Simulation summary

Crystal & Space group & Case & Theory & Remark & Result \\
\hline
WS2 & - & sheet, +1.5% uniaxial strain along a shortest lattice vector & MACE-MPA-0 (machine-learned potential) & without LO-TO splitting & highest-frequency Γ mode without LO–TO splitting 417 cm-1 \\
Na2H2OTe & Pm & - & LDA & - & theoretical VBM–CBM gap 1.17 eV \\